crystal & space group & system & functional & remark & result \\
\hline
Sb3Al2AsN2P2 & Cm & - & DFT-PBEsol & - & E_form 0.0 eV per atom \\
Ti4BO & P2/m & - & hybrid DFT (HSE06) & - & bulk modulus B 158 GPa \\
TiRhCu & C2/c & +1.5% biaxial strain in the (010) plane & MACE-MPA-0 (machine-learned potential) & - & softest optical mode frequency at q = 0 (negative if unstable) 71.19 cm^-1 \\
O1-NiO2 & - & +0.8% uniaxial strain along [1-100] & DFT (LDA) & doubtful: it relaxed to a cell whose proportions differ from the given one's by over 8% & calculated direct band gap 0.955 eV \\
Mn2CoAl & F-43m & +1.5% biaxial strain in the (110) plane & DFT-PBEsol & doubtful & average volume per atom 11 Å³/atom \\
Cu5Ga & Cmmm & +1% biaxial strain in the (001) plane & DFT (r2SCAN) & - & density of electronic states g(E) within roughly 0.2 eV on either side of the Fermi level 0.309 states/eV per atom; strain energy 1.421 meV atom⁻¹; mean in-plane normal stress in the tension-positive convention 1.558 GPa \\
Mg2PtAg & Fm-3m & - & SCAN+rVV10 & - & average volume per atom 16 Å³/atom \\
Al3BN2As2 & Cm & - & optB88-vdW & doubtful: it includes the strain energy of another functional's geometry & E_form -0.7 eV per atom \\
NiAl & Pmmn & - & BEEF-vdW & without LO-TO splitting & ω_max(Γ) 374 cm^-1 \\
B5N4Sb & I-4 & - & PET-MAD-S 1.6+D3(BJ) (machine-learned potential) & - & average volume per atom 8 Å³/atom \\
MgNb2B6 & P6/mmm & - & DFT (r2SCAN) & - & average volume per atom 9 Å³/atom \\
Cd3Zn3Te5Se & Cm & - & rVV10 & - & calculated direct band gap 0.476 eV \\